silver aluminum telluride in P42/m
functional: DFT-HSE06
theoretical band gap: 2.95 eV
experimental value: AgAlTe2 (chalcopyrite, I-42d): band gap 2.2 eV